DFT results

| formula | case | functional | remark | calculated mean energy of the in-gap dopant band (minority spin, VBM = 0) [eV] | calculated lower edge of the minority-spin impurity band in the gap relative to the VBM [eV] | calculated upper edge of the minority-spin impurity band in the gap, measured from the valence band maximum [eV] | band filling of the minority-spin impurity states in the gap [%] | C contribution to the minority-spin impurity band in the band gap [%] | projection of the spin-down (minority) in-gap impurity band onto the atoms adjacent to C [%] |
|---|---|---|---|---|---|---|---|---|---|
| AlAs (F-43m) with C on 3.12% of the Al sites (6.8×10²⁰ cm⁻³) | periodic array of neutral dopants, at the undoped r2SCAN lattice, no spin-orbit coupling | LAK on r²SCAN geometries | not checked against measurements | 1.68 | 1.34 | 1.77 | 3 | 23 | 40 |